Si(100)-(2×1):Br with one Br per dimer Si atom, one impact of a neutral 5 eV H atom, incident along the surface normal, on a trajectory passing 0.93 Å from the Br atom 2.1 Å above the top and 0.70 Å from the Si atom at the top, substrate at 0 K, at the moment of maximum force on the projectile; r2SCAN+rVV10 on r2SCAN geometries (remark: not checked against measurements; one trajectory, not a mean); potential energy (relative to the slab at rest and the projectile far away) 4.20 eV
Ge-Si bond oxidation in an aqueous medium with H2SO5 as the oxidizing agent (SiGe represented by a GeH(SiH3)2-SiH3 cluster), 3 more explicit waters, c(etchant) = 1 mol/L, etchant preassembled, oxidation in one step; LC-ωPBE-D3(BJ)/SMD//B3LYP-D4 (remark: this method missed its lab check; the change with temperature is unreliable; ωB97M-V's barriers for Ge and SiGe are far above those from measured etch rates); log10 of the Eyring rate per bond in s⁻¹ (80 °C, 1 mol/L of preassociated etchant) -10.9; log10 of the Eyring rate per bond in s⁻¹ (130 °C, 1 mol/L of preassociated etchant) -9.0
Mg-doped InAlP2 (P-4m2, 6.25% of In sites substituted, 6.8×10²⁰ cm⁻³), ordered alloy supercell, periodic charge-neutral doping, pristine r2SCAN lattice constants, SOC not included; LAK on r2SCAN geometries (remark: not checked against measurements); Fermi level below the valence band edge (undoped host with as many holes in jellium) 0.199 eV
amorphous indium-gallium oxide (1:2 In:Ga), In atom (bonded to 5 O at 2.05 to 2.17 Å), undefected host, quenched structure no. 6; r2SCAN with semicore states (remark: such values missed their lab check, which had only other elements; a learned potential made the glass); quadrupole coupling C_Q of ¹¹⁵In -290 MHz